DFT results

- wurtzite ZnO with Mg on 66.7% of the cation sites, stress-free, one quasi-random Mg32Zn16O48 cell, uniform polarization reversal through the layered hexagonal structure: LDA (remark: the same calculation in r2SCAN+rVV10 missed its lab check; real films switch at far lower fields) forward intrinsic coercive field (maximum-slope estimate from the switching path) 10.7 MV/cm, backward-switching intrinsic Ec, from the steepest gradient of the energy–polarization path 10.7 MV/cm
- a-AlN, reaction Al-N + H2 → Al-H + H-N of one molecule with one Al-N bond, one 1.79 Å bond screened for low product energy, nearest neighbours 4 N for the attacked Al and 3 Al for the leaving N, whose remaining bonds lie 107° and 136° from this one: transition-state theory on r2SCAN+rVV10 (remark: not checked against measurements; a learned potential made the glass; the search is unsure in glasses with a metal; the attacked bond doesn't fully break; no tunnelling or back reaction) base-10 logarithm of the unimolecular rate constant in s⁻¹ for reaction of the pre-reactive complex at 400 °C 9.3, log10 of the rate in s⁻¹, normalized per bond, at the equilibrium gas loading for 1 bar and 400 °C -7.3, base-10 logarithm of the unimolecular rate constant in s⁻¹ for reaction of the pre-reactive complex at 900 °C 10.8, log10 of the rate in s⁻¹, normalized per bond, at the equilibrium gas loading for 1 bar and 900 °C -1.5
- fluorinated alpha-Al2O3(0001), 15.3 F/nm², reaction Al* + F* + SiI4(g) → AlI* + SiFI3(g) at a top Al atom (originally bonded to 3 O and 3 F), cell area 1.37 nm²: RPBE//r2SCAN+rVV10 (remark: not checked against measurements) energy of reaction for ligand uptake 1.61 eV
- the reaction Al(CH3)3* + MoCl5* → Al(CH3)3Cl* + MoCl4* on Mo(110): r2SCAN+rVV10//rev-vdW-DF2 (remark: this method puts whole depositions too far uphill; a pose with a barely broken bond is lower) reaction energy for separately adsorbed reactants and products 0.04 eV
- Mo(PF3)3 on Si-terminated hexagonal MoSi2(10-11): RPBE//rev-vdW-DF2 (remark: the same calculation in rev-vdW-DF2 missed its lab check) energy of formation from Mo(s), HF(g), PH3(g) and H2(g) -4.59 eV
- clean InP(001)-2×4 with mixed dimers, neutral Zn atom on In's site, 2.77 nm² cell: r2SCAN+rVV10 (remark: this method missed its lab check; includes a rearrangement of the surface) segregation energy from the sixth atomic layer to the second atomic layer (a fourfold site next to one cation) (negative if favourable) 0.00 eV
- a-InGaZnO4 (cooling rate 270 K/ps), Zn atom (bonded to 5 O; 2.62 Å from the defect) at interstitial H (charge +1; as a hydroxyl; nearest metals Ga at 2.3 Å, In at 2.5 Å, Ga at 2.5 Å, Zn at 2.6 Å and Ga at 2.7 Å): HSE06 on r2SCAN geometries (remark: such values missed their lab check; a learned potential made the glass) ⁶⁷Zn C_Q 20.7 MHz
- gas-phase reaction ZrCp2Cl2 + NH3 → ZrCpCl2(NH2) + CpH: CCSD(T)//PBE0-D3(BJ) (remark: not checked against measurements) enthalpy of reaction at 298 K 88.0 kJ mol⁻¹
- SiFI3* -> SiI3* + F* on RhSi(011) with the MnP structure, Si-terminated, in the b < a < c setting: harmonic transition-state theory on rev-vdW-DF2 (remark: this method missed its lab check on barriers; the path may rise further; only an estimate, as no saddle converged; a reactant or product has no intact minimum; further bonds break past the saddle) log10(kf/s⁻¹) at 200 °C 9.0, log10(kf/s⁻¹) at 300 °C 9.6, log10(kf/s⁻¹) at 400 °C 10.1, log10 γ at 300 °C, γ = reaction probability per gas-surface collision -0.4
- the gas-phase reaction TiCp2Me2 → TiCpMe2 + Cp: a collision-limit estimate on PBE0-D3(BJ) (remark: not checked against measurements) common logarithm of an upper bound on the high-pressure-limit rate constant in s⁻¹ at 200 °C -11.2, common logarithm of an upper bound on the high-pressure-limit rate constant in s⁻¹ at 300 °C -5.4, common logarithm of an upper bound on the high-pressure-limit rate constant in s⁻¹ at 400 °C -1.3
- solid Co(tmeda)(hfac)2, crystalline molecular solid, P21/c symmetry, primitive-cell Z = 4: r2SCAN+rVV10//rev-vdW-DF2 (remark: the same calculation in rev-vdW-DF2 missed its lab check on differences between like compounds) sublimation energy at 0 K without ZPE 152.4 kJ mol⁻¹, heat of sublimation at 298 K (approximated as static energy − 2RT) 147.4 kJ mol⁻¹
- hexagonal BN, C-H pair (C_N–H_i), at the measured lattice, charge 0, C3v symmetry, local vibrational mode: the only one, mainly a stretch of C-H: HSE06 mode frequency (harmonic) 2989 cm-1
- (OH + H)/Ge(100)-(2×1) (one pair per dimer, all OH on one side of the row), Hf atom (in Cl3Hf; bonded to 3 Cl, and to 2 O of the surface) of the adsorbed product of the step O-H* + HfCl4 → O-HfCl3* + HCl, coverage 0.78 × 10¹⁴ cm⁻²: r2SCAN ΔSCF on r2SCAN+rVV10 geometries (remark: not checked against measurements; the product may have lower forms; less sure for a transition metal in a compound) Hf 4f7/2 XPS shift due to initial-state effects, relative to Hf with 4 bonded Cl neighbors in HfCl4 vapor -1.33 eV
- single gas-phase pair of neutral Ge and Rh atoms, lowest electronic state found, classical scattering, repulsive part of the potential, vs. center-of-mass energy: scalar-relativistic PBE0 (remark: not checked against measurements) momentum-transport cross section for collisions at 100 eV 4.31 Å², momentum-transport cross section for collisions at 300 eV 2.78 Å², momentum-transport cross section for collisions at 1000 eV 1.51 Å², momentum-transport cross section for collisions at 3000 eV 0.810 Å²
- monoclinic HfO2 in P21/c, interstitial N next to interstitial N, charge -1, spin 1/2, about Ci symmetry, nucleus: N with 1 N at 1.16 Å and 3 Hf at 2.12 to 2.82 Å, part of the defect and with the most spin, mean of 2 alike: HSE06 a_iso(¹⁴N) 4.38 MHz, ¹⁴N anisotropic hyperfine constant b (A∥ = a + 2b) 19.9 MHz, e²Qq/h (¹⁴N) 3.79 MHz, EFG asymmetry (Vxx − Vyy)/Vzz 0.21, spin density integrated over the atom's Voronoi cell 0.358 electrons, spin-up minus spin-down s occupation in the atom's PAW sphere 0.005 electrons
- gaseous Hf(NH2)4⁺, doublet, cation of: tetraamidohafnium: ωB97X-D3(BJ) Hirshfeld charge on Hf 0.92 e, Hirshfeld charge of the most electron-rich amido ligand -0.09 e, most positive Hirshfeld partial charge on a single amido (NH₂) ligand 0.29 e, Hirshfeld ρs(Hf) -0.02, lowest spin population (Hirshfeld) on an individual amido ligand 0.01, maximum spin population on an individual amido ligand from Hirshfeld analysis 0.82
- isolated selenium adatom on an unsupported 2H-MoS2 monolayer: rev-vdW-DF2 (remark: not checked against measurements) ΔEf (q = 0, solid Se reference) 1.18 eV
- bond scission of adsorbed SiCl2(CH3)2 that gives SiCl(CH3)2* and Cl* on tungsten (110): harmonic transition-state theory on rev-vdW-DF2 (remark: this method missed its lab check on barriers) log10(kf/s⁻¹) at 200 °C 8.1, log10(kf/s⁻¹) at 300 °C 8.8, log10(kf/s⁻¹) at 400 °C 9.3, log10(k_rev/s⁻¹) at 300 °C, per site at unit coverages -7.2, log10 γ at 300 °C, γ = reaction probability per gas-surface collision -1.9
- gaseous ZnHI⁻, doublet, anion of: hydridoiodozinc: ωB97X-D3(BJ) ZPE 0.131 eV
- GaN with dual cation substitution by Ca (8.33%) and Ti (8.33%) in the layered-hexagonal (h-BN-type) phase, layers held planar, unstressed, disorder represented by a single Ga40Ca4Ti4N48 quasirandom cell: r2SCAN+rVV10 Bader charge of Ga (average) 1.68 e, Bader charge of Ca (average) 1.42 e, Bader charge of Ti (average) 2.07 e, Bader charge of N (average) -1.69 e
- GaP, vacancy on the P sublattice (VP), most favourable atomic arrangement for each defect charge: HSE06 (remark: not checked against measurements) V_rel (q = +1, EF = VBM) -6.0 Å³, relaxation volume for q = +1, EF at the CBM -9.2 Å³, lowest (most negative or least positive) strain derivative of the formation energy among defect orientations, (001) biaxial tension, charge state +1, Fermi level at the valence band maximum 25 meV/%, (dE_f/dε_∥)_max over orientations, (001) biaxial strain, tension positive, q = +1, EF = E_VBM 62 meV/%, strain sensitivity of the defect formation energy under [110] uniaxial tensile stress, signed minimum over orientations (q = +1, Fermi level at VBM) -8 meV/%, max ∂E_form/∂ε for [110] uniaxial stress, tension positive, maximum taken over orientations, charge state q = +1, εF = VBM 68 meV/%
- yttrium-doped wurtzite GaN (33.3% of cation sites), (0001) layer biaxially strained by +3%, one Ga32Y16N48 quasirandom cell, no configurational averaging: r2SCAN (remark: not checked against measurements) piezoelectrically stiffened longitudinal sound velocity along the c axis 6.45 km s⁻¹
- gas-phase dissociation Ir(Me-amd) → Ir + Me-amd, Me-amd: N,N'-dimethylacetamidinato: B2GP-PLYP-D3(BJ)//ωB97X-D3(BJ) (remark: not checked against measurements; includes a large, rough spin-orbit shift) bond dissociation energy at 0 K 3.29 eV
- gaseous Rh(iPr-amd), name: (N,N'-diisopropylacetamidinato)rhodium: ωB97X-D3(BJ) (remark: a ground state's spin is unsure) ZPE 6.648 eV
- gadolinium-doped wurtzite Ga0.75Sc0.25N (16.7% of cation sites), stress-free, single Ga28Sc12Gd8N48 special quasirandom structure, collective polarization reversal through the hexagonal-BN-like intermediate: PBEsol ½ΔP on switching, c-axis component 104.4 μC/cm²
- amorphous phase of In-Ga-Zn-O with 1:3:6 cation stoichiometry, Zn atom (neighbours O at 1.82, 1.91 and 1.94 Å; nearest metal Zn at 2.87 Å; 2.49 Å from the defect) at interstitial H (charge +1; as a hydroxyl; nearest metals Zn at 2.4 Å, Zn at 2.5 Å, Zn at 2.5 Å, Zn at 2.6 Å and Ga at 2.8 Å): HSE06 on r2SCAN geometries (remark: such values missed their lab check; a learned potential made the glass) ⁶⁷Zn C_Q 55.6 MHz, electric-field-gradient (EFG) asymmetry η 0.45
- an isolated pair of neutral In and Ta atoms, lowest electronic state found, relative to the separate atoms: scalar-relativistic MP2 (remark: not checked against measurements; lacks spin-orbit coupling, which matters here) pair potential V(r) at r = 1.1 Å 171.5 eV, pair potential V(r) at r = 1.2 Å 112.4 eV, pair potential V(r) at r = 1.3 Å 74.19 eV, pair potential V(r) at r = 1.4 Å 49.29 eV, pair potential V(r) at r = 1.5 Å 32.92 eV, pair potential V(r) at r = 1.6 Å 22.04 eV
- reaction of HF with Si(OSiH3)F2–OSiH3 (model compound for SiO2) that cleaves the Si–O linkage in aqueous solution, 4 additional explicit H₂O, etchant at 1 mol L⁻¹, associative reaction path: r2SCAN-D4/SMD//B3LYP-D4 (remark: this method missed its lab check) Gibbs free energy of association of the separated reactants into the reactant complex at 25 °C 21.5 kJ mol⁻¹, G(TS1) − G(separated reactants) for Si–F formation at 25 °C 29.2 kJ mol⁻¹, G(first intermediate, adduct) − G(separated reactants) at 25 °C 10.3 kJ mol⁻¹, free energy of the second transition state (formation of the Si–O bond) relative to the isolated reactants at 25 °C 36.6 kJ mol⁻¹, free energy of intermediate 2 (an adduct) with respect to the isolated reactants at 25 °C 31.7 kJ mol⁻¹, relative Gibbs energy of intermediate 3 (adduct, 25 °C, separated reactants = 0) 28.8 kJ mol⁻¹
- Hf(NMe2)4 adsorbed on amorphous Si3N4 with 4.3 NH2 and 4.3 NH per nm², 0.86 intact molecules per nm²: RPA@PBEsol//r2SCAN+rVV10 (remark: not checked against measurements; one small patch, and a learned potential made the glass; the surface is metastable, as it has a lower form; a bond of the surface opens) adsorption energy (negative if bound) -1.32 eV
- wurtzite ZnO with Li on 25% of the cation sites and Ga on 25% of the cation sites, stress-free, one quasi-random Zn24Li12Ga12O48 cell: r2SCAN+rVV10 mean in-plane Born effective charge of O (plane normal to c) -1.94 e, mean c-axis Born effective charge of O -2.01 e
- amorphous phase of In-Ga-Zn-O with 10:1:1 cation stoichiometry, O atom (bonded to 4 In; 2.58 Å from the defect) at interstitial H (charge -1; as a hydroxyl; nearest metals Zn at 2.5 Å, In at 2.6 Å, In at 2.6 Å, In at 3.0 Å and In at 3.3 Å): r2SCAN (remark: not checked against measurements; a learned potential made the glass; it may ionize in a larger cell; metals trap two of the electrons, and in HSE06 such forms are almost never as stable as charge +1; without the cell's charged background, about 0.2 eV higher per unit of positive charge; with the core hole its sign may differ) ΔEB(O 1s, initial state) with respect to the pristine-film O average 0.16 eV, initial-state chemical shift of the O 1s XPS binding energy from the same atom's defect-free value 0.10 eV
- VBr3 in #148: r2SCAN+rVV10//rev-vdW-DF2 (remark: not checked against measurements; open d shells are described poorly without a U) enthalpy of formation (from solid V and Br₂ gas) -1.40 eV atom⁻¹